DFT results

1. GdYIn2Al4 in #123: r2SCAN+SOC magnetic moment 0.9 Bohr magnetons per atom
2. infinite-layer SrCuO2 in P4/mmm, -2.4% biaxial strain in the (100) plane: WC D(E) averaged from about 0.2 eV below to about 0.2 eV above EF 0.181 states/eV per atom, mean Fermi speed 6.654 10⁵ m/s
3. SnSi5 in #21: DFT (PBEsol) formation enthalpy 0.1 eV/atom
4. LaH2Br in #166, +0.75% [11-20]/[0001] shear strain: HSE06+D3 average distance from each atom to its closest neighbor 2.524 Å, shortest bond length from H to its first coordination sphere 2.334 Å, distance from H to its farthest first-shell neighbor 2.692 Å
5. Fe5CoPd2Ni2 in P4/mmm, -1% biaxial strain in the (001) plane: hybrid DFT (HSE06) (remark: doubtful: it relaxed to a cell whose proportions differ from the given one's by over 8%) volume 13 Å^3/atom
6. Y6N5F in #12, ε_biax = -2% in the (001) plane: DFT (r2SCAN) a-axis length 5.887 Å, unit-cell edge length b 10.19 Å, unit-cell edge length c 6.043 Å, density 6.034 g/cm3, average distance from each atom to its closest neighbor 2.355 Å, shortest bond length from N to its first coordination sphere 2.310 Å
7. YZn2Ga6 in #191: PET-OMat-S (machine-learned potential) bulk modulus K 53 GPa
8. FeAuSb4 in #10, ε_biax = -1.5% in the (001) plane: DFT (r2SCAN) a-axis length 5.298 Å, unit-cell edge length b 3.857 Å, unit-cell edge length c 6.581 Å, density 9.137 g/cm3, average distance from each atom to its closest neighbor 2.527 Å, shortest bond length from Fe to its first coordination sphere 2.448 Å
9. Sc6SnTe4S in #12: hybrid DFT (HSE06) calculated Eg 0.0 eV
10. HfZrNiCo in F-43m: RPA@PBEsol (remark: doubtful: it includes the strain energy of another functional's geometry) formation enthalpy -0.3 eV/atom
11. GaNF in #12: rVV10 (remark: doubtful) conduction-band effective mass 1.60 mₑ
12. HfZr2SiC4 in #156, pressurized to 10 GPa: hybrid DFT (HSE06) a-axis length 3.383 Å, unit-cell edge length c 11.22 Å, density 6.523 g/cm3, average distance from each atom to its closest neighbor 2.033 Å, shortest bond length from Hf to its first coordination sphere 2.092 Å, distance from Hf to its farthest first-shell neighbor 2.162 Å
13. ScTi2BiO6 in #107: MS-B86bl magnetic moment 0.2 Bohr magnetons per atom
14. PtCo2PdNi4 in #47, under uniaxial strain of -1% in the [100] direction: MS-PBEl (remark: doubtful: the cells may be in different spin or electronic states, so their differences needn't come from the stated change) D(E) averaged from about 0.2 eV below to about 0.2 eV above EF 0.905 states/eV per atom, spin polarization near EF -68.11 %, highest spin moment of any atom 2.007 μ_B
15. Pb5Bi2OSe in P4/mmm: MACE-MPA-0 (machine-learned potential) (remark: without LO-TO splitting) highest optical phonon frequency at Γ 178 cm^-1
16. Pb2Mg2S3Se in #160: MACE-MPA-0+D3(BJ) (machine-learned potential) Voigt–Reuss–Hill shear modulus 33.22 GPa, modulus of elasticity (Hill average) 84.67 GPa, single-crystal elastic constant C11 97.62 GPa, single-crystal elastic constant C12 38.22 GPa, single-crystal elastic constant C13 45.01 GPa, single-crystal elastic constant C33 114.0 GPa
17. TiMoFe in #74: SevenNet-0 (machine-learned potential) bulk modulus K 177 GPa
18. HfFeIr2Co2Ga2 in #115: PET-OMat-S (machine-learned potential) (remark: doubtful: it relaxed to a cell whose proportions differ from the given one's by over 8%) formation enthalpy -0.4 eV/atom
19. IrSi4O10 in P4/ncc: BEEF-vdW volume 15 Å^3/atom
20. IrSbP in #14, (001) plane strained biaxially by +1.6%, remaining dimensions unchanged: SevenNet-0 (machine-learned potential) strain energy Es 8.592 meV atom⁻¹, mean in-plane stress (negative in compression) 4.313 GPa
21. NbMnFe in #74, under uniaxial strain of +1% in the [100] direction: DFT (PBEsol) calculated Eg 0.0 eV
22. Sr2AsBr in #166, using the Sr2AsCl cell parameters: SevenNet-l3i5 (machine-learned potential) bulk modulus K 38 GPa
23. Y3SiC in #221: hybrid DFT (HSE06) formation enthalpy -0.6 eV/atom
24. Ca3Mn2CoRu3Sb6 in #22: WC (remark: doubtful) D(E) averaged from about 0.4 eV below to about 0.4 eV above EF 0.663 states/eV per atom, spin polarization near EF -6.49 %, highest spin moment of any atom 2.917 μ_B